Computed values

an O vacancy in amorphous InGaZnO4 (cooled at 270 K/ps) by HISS (remark: a learned potential made the glass; not checked against measurements; in r2SCAN it would probably ionise first at most sites; a larger cell would probably lower r2SCAN's barrier at most sites) => σ over sites of the lowest single-hop barrier for vacancy migration, charge 0 0.76 eV
doubly H-occupied O vacancy in amorphous indium gallium zinc oxide (In:Ga:Zn = 2:3:1) by HISS (remark: a learned potential made the glass; not checked against measurements; in r2SCAN it would probably ionise first at some sites; a larger cell would probably lower r2SCAN's barrier at some sites) => σ over sites of the lowest single-step E_a (2 M–H → H2, q = 0) 0.26 eV
interstitial H in amorphous Ga-Zn oxide (Ga:Zn = 1:5) by HISS (remark: a learned potential made the glass; not checked against measurements; a larger cell would probably lower r2SCAN's barrier at most sites) => site-to-site spread (SD) of the lowest single-jump barrier, metal-site H to OH, q = -1 0.24 eV
H_i in a-In-Zn-O (In:Zn = 1:5) by HISS (remark: a learned potential made the glass; not checked against measurements) => σ(E_m,min) over sites, proton hop to another O, q = +1 0.25 eV
doubly H-occupied O vacancy in amorphous indium gallium zinc oxide (In:Ga:Zn = 5:1:3) by DFT (r2SCAN) (remark: a learned potential made the glass; not checked against measurements) => standard deviation of the minimum single-jump activation energy across sites (H hopping among metals, charge 0) 0.53 eV
H_i in a-In-Ga-O (In:Ga = 3:1) by DFT (r2SCAN) (remark: a learned potential made the glass; not checked against measurements) => σ(E_m,min) over sites, proton hop to another O, q = +1 0.23 eV
vacant O site in amorphous Ga–Zn oxide (Ga:Zn = 2:1) by HSE06 (relaxed in HSE06) (remark: a learned potential made the glass; not checked against measurements; in r2SCAN it would probably ionise first at most sites; a larger cell would probably lower r2SCAN's barrier at some sites) => σ over sites of the lowest single-hop barrier for vacancy migration, charge 0 0.59 eV